Crystal  Symmetry  Case  Functional  Remark  Result
Cr$_{6}$PdGa  Pm$\bar{3}$, No. 200  -  RPA@PBEsol  doubtful: it includes the strain energy of another functional's geometry  formation enthalpy 0.03 eV/atom
Na$_{2}$InGaSe$_{4}$  I$\bar{4}$, No. 82  -  PET-OMAD-S+D3(BJ) (machine-learned potential)  doubtful: it relaxed to a cell whose proportions differ from the given one's by over 8%  volume per atom 25.9 Å^3/atom
Ti$_{2}$Se  P6$_{3}$/mmc, No. 194  in the unit cell of Hf$_{2}$Se  DFT (PBEsol)  -  bulk modulus B 51 GPa
NiRhPdGa  F-43m  -1% biaxial strain in the (001) plane  DFT (PBEsol)  -  electronic DOS in a window of about ±0.2 eV centered on the Fermi energy 1.145 states/eV per atom; ⟨v$_{F}$⟩ 1.707 10⁵ m/s; spin polarisation near the Fermi level -61.05 %; maximum site-projected spin moment 0.539 μ_B; E$_{MAE}$ (easy axis > 0) 0.007 meV atom⁻¹; uniaxial magnetocrystalline anisotropy constant K$_{u}$ (positive for easy axis) 0.088 MJ/m³
CdAl$_{2}$B$_{6}$  P6/mmm, No. 191  -  DFT-LDA  without LO-TO splitting  highest phonon wavenumber at q = 0 (without LO–TO splitting) 937 cm^-1
Eu$_{2}$Zn$_{7}$Al  P$\bar{4}$m2, No. 115  -  DFT (PBEsol)  -  formation enthalpy -0.29 eV/atom
Hf$_{5}$C$_{4}$P  Immm, No. 71  -  MACE-MPA-0 (machine-learned potential)  without LO-TO splitting  highest phonon wavenumber at q = 0 (without LO–TO splitting) 595 cm^-1
BS (boron monosulfide)  P6$_{3}$/mmc, No. 194  -  rev-vdW-DF2  -  volume per atom 10.9 Å^3/atom